{"compound": "Bi1 Gd1 O8 V2", "space_group": "I-4m2", "method": "r²SCAN", "5d orbital population per Gd atom (occupied states)": 1.1, "gadolinium 5d band centre (filled states only, valence band top at zero) [eV]": -2.86, "4f orbital population per Gd atom (occupied states)": 7.1, "gadolinium 4f band centre (filled states only, valence band top at zero) [eV]": -2.42, "6s orbital population per Bi atom (occupied states)": 1.8, "bismuth 6s band centre (filled states only, valence band top at zero) [eV]": -7.41}